Calculated properties

| Crystal | Symmetry | Theory | Result |
|---|---|---|---|
| TiTaW | P3m1 | EAM (force field) | GH 76.34 GPa; E_Hill 199.9 GPa; C11 293.2 GPa; C12 120.0 GPa; C13 105.5 GPa; C33 323.3 GPa |
| LuAu₃ | Pmmn | PET-OMat-S (machine-learned potential) | GH 30.49 GPa; E_Hill 83.85 GPa; isotropic Poisson ratio (VRH) 0.375; longitudinal acoustic velocity (polycrystalline average) 3.046 km s⁻¹; transverse sound velocity vt of the polycrystalline aggregate 1.361 km s⁻¹; θD from the mean sound velocity 170.4 K |
| In₂HfO₅ | Cmcm | MACE-MPA-0+D3(BJ) (machine-learned potential) | GH 50.47 GPa; E_Hill 135.8 GPa; isotropic Poisson ratio (VRH) 0.346; longitudinal acoustic velocity (polycrystalline average) 5.527 km s⁻¹; transverse sound velocity vt of the polycrystalline aggregate 2.684 km s⁻¹; θD from the mean sound velocity 368.5 K |
| NbVMo2 | Fm-3m | PET-MAD-S 1.6 (machine-learned potential) | GH 55.36 GPa; E_Hill 148.7 GPa; C11 259.9 GPa; C12 106.2 GPa; C44 44.34 GPa; isotropic Poisson ratio (VRH) 0.343 |
| Co₃IrAl₄ | Pmmm | PET-OMat-S (machine-learned potential) | GH 100.6 GPa; E_Hill 255.6 GPa; isotropic Poisson ratio (VRH) 0.270; longitudinal acoustic velocity (polycrystalline average) 6.281 km s⁻¹; transverse sound velocity vt of the polycrystalline aggregate 3.524 km s⁻¹; θD from the mean sound velocity 506.9 K |
| FePt₄Ni₄ | I4/mmm | EAM (force field) | GH 54.70 GPa; E_Hill 150.5 GPa; C11 299.1 GPa; C12 123.1 GPa; C13 178.2 GPa; C33 254.2 GPa |
| Ti4SiN3 | P63/mmc | GFN1-xTB (tight binding) | GH 82.44 GPa; E_Hill 217.7 GPa; C11 326.9 GPa; C12 145.9 GPa; C13 139.5 GPa; C33 311.8 GPa |
| SrNi₂F₆ | P3̄1m | GGA-PBEsol | GH 27.11 GPa; E_Hill 72.85 GPa; C11 116.2 GPa; C12 66.69 GPa; C13 61.84 GPa; C33 92.93 GPa |
| barium hafnium sulfide (BaHfS₃) | Cmcm | PET-OMAD-S (machine-learned potential) | GH 22.60 GPa; E_Hill 60.03 GPa; isotropic Poisson ratio (VRH) 0.328; longitudinal acoustic velocity (polycrystalline average) 4.056 km s⁻¹; transverse sound velocity vt of the polycrystalline aggregate 2.052 km s⁻¹; θD from the mean sound velocity 232.7 K |
| NaLiInGaS₄ | I4̄ | SevenNet-0 (machine-learned potential) | GH 13.15 GPa; E_Hill 35.04 GPa; C11 50.05 GPa; C12 24.91 GPa; C13 30.35 GPa; C33 42.09 GPa |
| CsPS₃ | Immm | WC | GH 7.01 GPa |
| magnesium sulphide (MgS) | I4̄3m | GGA-PBEsol | GH 9.58 GPa; E_Hill 26.75 GPa; C11 46.52 GPa; C12 41.04 GPa; C44 20.60 GPa; isotropic Poisson ratio (VRH) 0.396 |
| FeCo₃ | P3̄m1 | SevenNet-l3i5 (machine-learned potential) | GH 102.8 GPa; E_Hill 262.3 GPa; C11 345.0 GPa; C12 156.4 GPa; C13 87.80 GPa; C33 400.9 GPa |
| Ba₂Bi₂LiAgS₂Se₄ | Amm2 | PET-OMAD-S+D3(BJ) (machine-learned potential) | GH 26.97 GPa; E_Hill 69.11 GPa; maximum zone-centre phonon frequency ω_max of the modelled cell 360.4 cm^-1; formation energy referenced to the Cmcm phases of BaBiLiSSe₂ and BaBiAgSSe₂ -0.953 meV atom⁻¹; isotropic Poisson ratio (VRH) 0.281; longitudinal acoustic velocity (polycrystalline average) 3.627 km s⁻¹ |
| MgYLuNi₉ | R3m | SevenNet-0 (machine-learned potential) | GH 51.80 GPa; E_Hill 138.4 GPa; C11 213.0 GPa; C12 107.7 GPa; C13 97.21 GPa; C33 232.3 GPa |
| Sr₄HgPb₂ | R3̄m | GGA-PBEsol | GH 18.95 GPa; E_Hill 46.40 GPa; C11 54.17 GPa; C12 15.95 GPa; C13 14.98 GPa; C33 52.50 GPa |